First-principles data

MACE-MPA-0 (machine-learned potential) run on Ti5Mo (P-3m1) (remark: doubtful: the cell is unstable against strain in DFT) finished: C44 = 23.18 GPa, ν (Hill average) = 0.413, polycrystalline longitudinal elastic wave velocity vl = 4.945 km/s, polycrystalline shear wave velocity = 1.904 km/s, elastic-constant Debye temperature TD = 251.9 K